DFT results

Tl on Si's site in diamond cubic Si in Fd-3m (charge 0, spin 1/2, about C3v symmetry, nucleus: Si with 3 Si at 2.33 Å and 1 Tl at 2.64 Å, with the most spin) was studied in r2SCAN on HSE06 geometries (remark: probably depends on the cell's size; the isotropic part lacks core polarization), where its isotropic part of the ²⁹Si hyperfine tensor equals -38.9 MHz and its A_dip(²⁹Si) (A∥ = A_iso + 2A_dip) equals -21.3 MHz.